Simulation summary

crystal  system  theory  remark  result
monoclinic hafnium(IV) oxide  manganese in an interstitial position, in the energetically most favorable arrangement on its migration route  DFT-HSE06  the supercell may bias an open shell's anisotropy; not checked against measurements  lowest principal value of the elastic dipole (positive if it expands the crystal) (charge +2, Fermi level at the valence band top) 4.0 eV; middle principal value of the elastic dipole (positive if it expands the crystal) (charge +2, Fermi level at the valence band top) 10.4 eV; highest principal value of the elastic dipole (positive if it expands the crystal) (charge +2, Fermi level at the valence band top) 15.1 eV
HfO2 on In-terminated InAs(001)  O atom (bonded to 2 Hf at 2.05 to 2.11 Å and 1 In at 2.16 Å; 0.7 Å into the amorphous HfO2 from the interface) in a stack  DFT-HSE06  one small model of the interface  intrinsic-atomic-orbital (IAO) charge of O (ground state) -0.79 e
the gas-phase reaction Mg(iBu)Cl → MgCl + iBu  -  a collision-limit estimate on ωB97M-V//PBE0-D3(BJ)  not checked against measurements  log10 of an upper bound on the high-pressure rate constant in s⁻¹ (200 °C) -10.0; log10 of an upper bound on the high-pressure rate constant in s⁻¹ (300 °C) -5.0; log10 of an upper bound on the high-pressure rate constant in s⁻¹ (400 °C) -1.4
amorphous Si3N4 with 4.3 NH2 and 4.3 NH per nm²  (cyclopentadienyl)tris(dimethylamido)hafnium adsorbed on a full inhibitor layer of benzotriazole (bound by benzotriazole + NH2* → C6H4N3* + NH3; 3.4 per nm²), less one molecule per cell,, 1.16 nm² cell  r2SCAN+rVV10  not checked against measurements; one patch of a glass that a learned potential made; the slab has a lower form  molecular adsorption energy (negative if bound) -0.99 eV
bond-breaking step that turns adsorbed CHNH₂ into adsorbed CNH₂ plus hydrogen adatom on Al/Ni-terminated NiAl(110)  -  harmonic transition-state theory on r2SCAN+rVV10//rev-vdW-DF2  the same calculation in rev-vdW-DF2 missed its lab check on barriers  log10 of the forward rate constant in s⁻¹ (200 °C) 6.4; log10 of the forward rate constant in s⁻¹ (300 °C) 7.8; log10 of the forward rate constant in s⁻¹ (400 °C) 8.8; log10 of the backward rate constant in s⁻¹ (300 °C, per site at unit coverages) 5.8
gaseous GeH2Br  name: bromogermyl radical  binary-encounter-Bethe (BEB) theory on Hartree-Fock orbitals with an ωB97M-V threshold  not checked against measurements  total electron-impact ionization cross section at 70 eV 8.36 Å²; total electron-impact ionization cross section at 100 eV 7.71 Å²; total electron-impact ionization cross section at 200 eV 5.65 Å²; total electron-impact ionization cross section at 500 eV 3.11 Å²; total electron-impact ionization cross section at 1000 eV 1.83 Å²
amorphous indium zinc oxide with an atomic In:Zn ratio of 1:1  O atom (of those within 4 Å) whose 1s level changes most at an O vacancy (charge +2)  r2SCAN with a full core hole  such values missed their lab check; a learned potential made the glass; some sites aren't minima in HSE06; some sites include a lasting rearrangement of the glass  centroid of the O K-edge absorption (over 528 to 548 eV, with 1 eV broadening, calibrated to ZnO's measured peak, mean over 16 sites) 538.30 eV; centroid of the O K-edge absorption (over 528 to 548 eV, with 1 eV broadening, calibrated to ZnO's measured peak, lowest of 16 sites) 537.86 eV; centroid of the O K-edge absorption (over 528 to 548 eV, with 1 eV broadening, calibrated to ZnO's measured peak, highest of 16 sites) 538.61 eV; scatter (1σ) of the centroid of the O K-edge absorption (over 16 sites) 0.20 eV; centroid of the O K-edge absorption (over 528 to 548 eV, with 1 eV broadening, calibrated to ZnO's measured peak, mean over the 6 sites where it's bonded to 2 In and 2 Zn) 538.35 eV; centroid of the O K-edge absorption (over 528 to 548 eV, with 1 eV broadening, calibrated to ZnO's measured peak, mean over the 4 sites where it's bonded to 3 In and 1 Zn) 538.23 eV
interstitial O in amorphous In-Ga-Zn-O with an In:Ga:Zn atomic ratio of 1:3:2  at a site where it rests at charge 0 as a peroxide ion, with O bonded to Ga at 1.88 Å, Zn at 2.08 Å, and O bonded to Ga at 1.84 Å  DFT-HSE06  a learned potential made the glass; not checked against measurements, and a related check on crystals missed; a single hole may be bound too weakly; one site in one model  effective correlation energy U -0.47 eV